First-principles data

formula  symmetry  case  method  remark  result
HfTi$_3$Si$_2$C$_6$  P3m1  -  HSE06  -  calculated largest energy gap near the Fermi level 1.480 eV; calculated gap between the highest occupied and lowest unoccupied levels 1.480 eV
KBiS$_2$  P-3m1  (10-10) surface, film thickness 7.0 Å  r2SCAN  -  E$_{surf}$ 0.29 J/m^2
CaTi$_2$Ga$_4$  I4/mmm  -  PBEsol  -  DOS within ~0.2 eV of E$_F$ 0.770 states/eV per atom; Hill-averaged shear modulus G$_H$ 54.00 GPa; E$_{Hill}$ 134.9 GPa; elastic constant C$_{11}$ 148.6 GPa; elastic constant C$_{12}$ 69.14 GPa; elastic constant C$_{13}$ 66.21 GPa
cubic InN  -  Cr$_{In}$, site fraction 1/16  LDA+U  doubtful: the moment doesn't fit the electron count, so bands are partly filled on this k-mesh  net μ$_{spin}$ per cell 2.037 μB; maximum local spin moment 1.886 μB
Fe$_4$Rh$_5$Cu  P4/mmm  (101) surface, film thickness 11.7 Å  r2SCAN+rVV10  -  work function φ 4.11 eV
BaScAsO$_5$  C2/c  neutral Vac$_{Ba}$, 32-atom supercell  HSE06  -  average nearest-neighbor outward relaxation at the defect site 0.046 Å; maximum host-atom displacement 0.369 Å
In$_4$Al$_4$P$_5$Sb$_3$  Pm  neutral Vac$_{Al}$ (site 1 of 4), 64-atom cell, chemical potentials of the pure elements  mBEEF  doubtful: it includes the strain energy of another functional's geometry  energy of formation 3.48 eV
WPd$_4$  R-3m  Pt$_{Pd}$ (next to 12 Pd), site fraction 1/28  r2SCAN  -  unit-cell edge length a 2.773 Å; cell parameter along the c axis 33.91 Å; mean distance between the dopant and its 12 nearest neighbours 2.782 Å; volume change per atom 0.040 %
FeIr$_2$Pt  -  (100)-oriented film, ~8 Å thick, outermost Fe replaced by Co  PBEsol  -  calculated band gap 0.00 eV
Ag4TeO4S  P213  Ti substituting for Ag (6-fold site), 1 in 16  PBEsol+DMFT  -  maximum PM-phase persistent d-shell moment 1.056 μB; max. d-shell μ$_{inst}$ 1.588 μB
AuSnAs  P3m1  -  BEEF-vdW  -  DOS within ~0.2 eV of E$_F$ 0.491 states/eV per atom; mean magnitude of the group velocity on the Fermi surface 8.996 10⁵ m/s
V5Pt4Ni  P4/mmm  (101) surface, 7.9 Å film  HSE06  -  work function φ 4.46 eV